Calculated properties

Task: estimate the r²SCAN ΔSCF on r²SCAN+rVV10 geometries result for a surface Hf atom (bonded to 6 O, and to F of the adsorbate; 3.1 Å below the adsorbate-free surface's top heavy atom) beside intact adsorbed WF6 on am-HfO$_{2}$ with a surface OH concentration of 6.7 per nm² (coverage 0.84 per nm²) (remark: its lab check passed, but had no case like this; one small patch, and a learned potential made the glass; partly dissociated, with a bond stretched by over 18%; a bond of the surface opens; less sure for a transition metal in a compound).
Answer: XPS chemical shift of Hf 4f7/2 from the substrate component 0.73 eV, initial-state Hf 4f7/2 chemical shift referenced to the substrate signal 0.62 eV and final-state contribution to the Hf 4f7/2 core-level shift relative to the substrate peak 0.11 eV

Task: estimate the PBEsol ΔSCF on r²SCAN+rVV10 geometries result for a Hf atom (bonded to 4 O, and to 2 O of the surface) of intact adsorbed Hf(OMe)4 on Mo(110), with half a layer of O in threefold hollows (2×1) (coverage 0.89 per nm²) (remark: not checked against measurements; less sure for a transition metal in a compound).
Answer: core-level Hf 4f7/2 binding-energy shift (relative to Hf bonded to 4 O in gaseous Hf(OMe)4, after adding the adsorbate-free surface's work function) -0.13 eV

Q: What does PBEsol ΔSCF on r²SCAN+rVV10 geometries give for a Hf atom (in Cl3Hf; bonded to 3 Cl, and to 3 Ir of the surface) of the adsorbed product of the step HfCl4 → HfCl3* + Cl* on bare Ir(111) (coverage 0.98 per nm²) (remark: not checked against measurements; the product may have lower forms; less sure for a transition metal in a compound)?
A: The hafnium 4f7/2 core-electron binding energy shift (ΔCEBE) from Hf bonded to 4 Cl in gaseous HfCl$_{4}$, after addition of the work function of the surface without adsorbate is -2.85 eV.

Task: estimate the RPBE ΔSCF on r²SCAN+rVV10 geometries result for a Hf atom (in Cl3Hf; bonded to 3 Cl, and to 2 Ru and Al of the surface) of reacted HfCl4 (split into Cl3Hf (on Al and Ru) and Cl (on Al and Ru)) on bare RuAl (110) substrate (coverage 1.00 per nm²) (remark: not checked against measurements; other products may be lower; less sure for a transition metal in a compound).
Answer: hafnium 4f7/2 core-electron binding energy shift (ΔCEBE) from Hf bonded to 4 Cl in gaseous HfCl$_{4}$, after addition of the work function of the surface without adsorbate -3.88 eV

Q: What does HSE06 ΔSCF on r²SCAN+rVV10 geometries give for a Hf atom (in C8H13HfO; bonded to O and 6 C, and to O of the surface) of the adsorbed product of the step O-H* + Hf(MeCp)2Me(OMe) → O-Hf(MeCp)Me(OMe)* + MeCpH on silanol-terminated SiO$_{2}$ (α-cristobalite, (101) face) with 4.9 single ≡Si–OH sites per nm² (coverage 0.61 per nm²) (remark: not checked against measurements; the product may have lower forms; less sure for a transition metal in a compound)?
A: The core-level Hf 4f7/2 binding-energy shift (relative to Hf bonded to O and 11 C in gaseous Hf(MeCp)2Me(OMe)) is 0.78 eV.

Task: estimate the PBEsol ΔSCF on r²SCAN+rVV10 geometries result for a Hf atom (in Cl3Hf; bonded to 3 Cl, and to 2 O of the surface) of the adsorbed product of the step O-H* + HfCl4 → O-HfCl3* + HCl on bixbyite-phase In$_{2}$O$_{3}$(111) after hydroxylation, with 3.4 OH/nm² in bridging positions (coverage 0.56 per nm²) (remark: not checked against measurements; the product may have lower forms; less sure for a transition metal in a compound).
Answer: E$_{B}$(Hf 4f7/2) − E$_{B}$(Hf 4f7/2 of Hf bonded to 4 Cl in gas-phase HfCl$_{4}$) -3.05 eV

Q: What does r²SCAN ΔSCF on r²SCAN+rVV10 geometries give for a Hf atom (in Cl3Hf; bonded to 3 Cl, and to 4 W of the surface) of the adsorbed product of the step HfCl4 → HfCl3* + Cl* on clean W(110) surface (coverage 0.88 per nm²) (remark: not checked against measurements; the product may have lower forms; less sure for a transition metal in a compound)?
A: The hafnium 4f7/2 core-electron binding energy shift (ΔCEBE) from Hf bonded to 4 Cl in gaseous HfCl$_{4}$, after addition of the work function of the surface without adsorbate is -3.97 eV, the initial-state Hf 4f7/2 binding energy shift (vs. Hf bound to 4 Cl in gaseous HfCl$_{4}$, work function of the adsorbate-free surface added) is -0.85 eV and the core-hole relaxation component of the hafnium 4f7/2 binding energy shift relative to Hf bonded to 4 Cl in an isolated HfCl$_{4}$ molecule, vacuum-aligned by adding the work function of the adsorbate-free slab is -3.12 eV.

Q: What does r²SCAN ΔSCF on r²SCAN+rVV10 geometries give for a Hf atom (bonded to 3 N and 5 C, and to N of the surface) of intact adsorbed HfCp(NMe2)3 on bare cubic TaN(100), distorted (coverage 0.65 per nm²) (remark: not checked against measurements; the thin slab distorts; the surface is metastable, as it has a lower form; the slab is probably too thin, so it may be 0.4 eV off; a bond of the surface opens; less sure for a transition metal in a compound)?
A: The core-level Hf 4f7/2 binding-energy shift (relative to Hf bonded to 3 N and 5 C in gaseous HfCp(NMe2)3, after adding the adsorbate-free surface's work function) is -1.39 eV, the initial-state part of the Hf 4f7/2 shift (relative to Hf bonded to 3 N and 5 C in gaseous HfCp(NMe2)3, after adding the adsorbate-free surface's work function) is 1.23 eV and the final-state (screening) part of the Hf 4f7/2 shift (relative to Hf bonded to 3 N and 5 C in gaseous HfCp(NMe2)3, after adding the adsorbate-free surface's work function) is -2.62 eV.

Task: estimate the HSE06 ΔSCF on r²SCAN+rVV10 geometries result for a Hf atom (in C9H24HfN3; bonded to 3 N, and to O of the surface) of the adsorbed product of the step O-H* + Hf(NEtMe)4 → O-Hf(NEtMe)3* + HNEtMe on Ge(100)-(2×1), with one OH and one H on each dimer, and every OH on the same side of the row (coverage 0.78 per nm²) (remark: not checked against measurements; the product may have lower forms; less sure for a transition metal in a compound).
Answer: Hf 4f7/2 binding energy shift relative to Hf bonded to 4 N in gas-phase Hf(NEtMe)4 -0.18 eV

Task: estimate the PBEsol ΔSCF on r²SCAN+rVV10 geometries result for a Hf atom (in H7HfIN3Si; bonded to 3 N, and to 4 N of the surface) of the adsorbed product of the step Hf-N-H* + SiH2I2 → Hf-N-SiH2I* + HI (earlier: HfCl4 binds at N-H and loses Cl as HCl, then NH3 replaces the grafted group's Cl with NH2, releasing HCl (three times)) on Si$_{3}$N$_{4}$(0001) (β phase, NH$_{2}$: 6.0 nm⁻², NH: 6.0 nm⁻²) (coverage 0.67 per nm²) (remark: not checked against measurements; the product may have lower forms; less sure for a transition metal in a compound).
Answer: E$_{B}$(Hf 4f7/2) − E$_{B}$(Hf 4f7/2 of Hf bonded to 4 Cl in gas-phase HfCl$_{4}$) -4.89 eV

Task: estimate the r²SCAN ΔSCF on r²SCAN+rVV10 geometries result for a Hf atom (in Cl3Hf; bonded to 3 Cl, and to 3 O of the surface) of the adsorbed product of the step O-H* + HfCl4 → O-HfCl3* + HCl on hydroxylated monoclinic ZrO2(001), with 7.5 bridging OH per nm² (coverage 0.93 per nm²) (remark: not checked against measurements; the product may have lower forms; less sure for a transition metal in a compound).
Answer: E$_{B}$(Hf 4f7/2) − E$_{B}$(Hf 4f7/2 of Hf bonded to 4 Cl in gas-phase HfCl$_{4}$) -2.47 eV, Hf 4f7/2 binding-energy shift excluding final-state relaxation, relative to Hf coordinated to 4 Cl in gaseous HfCl$_{4}$ -1.30 eV and final-state term of ΔBE(Hf 4f7/2) vs. gas-phase HfCl$_{4}$ (reference Hf bonded to 4 Cl) -1.17 eV